| crystal | symmetry | theory | result |
|---|---|---|---|
| Rh6ZnIn5 | Cmmm | DFT-r2SCAN | electrons per atom (filled shells, In 5p) 2.0; band centre from the Fermi level (filled shells, In 5p) -4.25 eV |
| GaSiF5 | Immm | DFT-r2SCAN | electrons per atom (filled shells, Ga 4s) 1.9; band centre from the valence band top (filled shells, Ga 4s) -1.23 eV; electrons per atom (filled shells, Ga 4p) 0.4; band centre from the valence band top (filled shells, Ga 4p) -4.46 eV; electrons per atom (filled shells, Si 3p) 0.7; band centre from the valence band top (filled shells, Si 3p) -6.56 eV |
| CaLa2Y6 | P-1 | DFT-r2SCAN | electrons per atom (filled shells, La 5d) 2.5; band centre from the Fermi level (filled shells, La 5d) -1.02 eV; electrons per atom (filled shells, La 4f) 0.1; band centre from the Fermi level (filled shells, La 4f) -0.59 eV; electrons per atom (filled shells, Y 4d) 2.0; band centre from the Fermi level (filled shells, Y 4d) -0.88 eV |
| Cu2HgSiSeS3 | Cm | DFT-r2SCAN | electrons per atom (filled shells, Cu 3d) 9.8; band centre from the valence band top (filled shells, Cu 3d) -1.70 eV; electrons per atom (filled shells, Hg 5d) 10; band centre from the valence band top (filled shells, Hg 5d) -7.28 eV; electrons per atom (filled shells, Si 3p) 2.2; electrons per atom (filled shells, Se 4p) 4.7 |
| Sc8Mo | I4/mmm | DFT-r2SCAN | electrons per atom (filled shells, Sc 3d) 1.9; band centre from the Fermi level (filled shells, Sc 3d) -1.04 eV; electrons per atom (filled shells, Mo 4d) 5.6; band centre from the Fermi level (filled shells, Mo 4d) -1.45 eV |
| Sr2AuGa3 | P-6m2 | DFT-r2SCAN | electrons per atom (filled shells, Au 5d) 9.7; band centre from the Fermi level (filled shells, Au 5d) -4.92 eV; electrons per atom (filled shells, Ga 4s) 1.3; band centre from the Fermi level (filled shells, Ga 4s) -6.35 eV; electrons per atom (filled shells, Ga 4p) 2.6; band centre from the Fermi level (filled shells, Ga 4p) -2.15 eV |
| Ru4Ga3Sn | P4/mmm | DFT-r2SCAN | electrons per atom (filled shells, Sn 5s) 1.1; band centre from the Fermi level (filled shells, Sn 5s) -8.75 eV; electrons per atom (filled shells, Sn 5p) 2.4; band centre from the Fermi level (filled shells, Sn 5p) -4.42 eV |
| MnHf4N5 | I4/m | DFT-r2SCAN | electrons per atom (filled shells, Mn 3d) 5.4; band centre from the Fermi level (filled shells, Mn 3d) -3.38 eV; electrons per atom (filled shells, Hf 5d) 2.3; band centre from the Fermi level (filled shells, Hf 5d) -4.91 eV; electrons per atom (filled shells, N 2p) 4.2; band centre from the Fermi level (filled shells, N 2p) -5.59 eV |
| Ce3PuO8 | R-3m | r²SCAN+U | electrons per atom (filled shells, Pu 5f) 4.7; band centre from the valence band top (filled shells, Pu 5f) -1.28 eV; electrons per atom (filled shells, O 2p) 4.7; band centre from the valence band top (filled shells, O 2p) -2.47 eV |
| La8SiP3Cl4 | R-3m | r²SCAN+rVV10 | electrons per atom (filled shells, La 5d) 2.1; band centre from the Fermi level (filled shells, La 5d) -2.60 eV; electrons per atom (filled shells, La 4f) 0.2; band centre from the Fermi level (filled shells, La 4f) -2.17 eV; electrons per atom (filled shells, Si 3p) 2.9; band centre from the Fermi level (filled shells, Si 3p) -1.69 eV |
| Hf2Ta2C3 | C2/m | DFT-r2SCAN | electrons per atom (filled shells, Hf 5d) 2.9; electrons per atom (filled shells, Ta 5d) 3.7; electrons per atom (filled shells, C 2p) 3.3; band centre from the Fermi level (filled shells, C 2p) -4.45 eV |
| C25H20N2O8 | P1 | r²SCAN+rVV10 | electrons per atom (filled shells, N 2p) 1.8; band centre from the valence band top (filled shells, N 2p) -8.23 eV |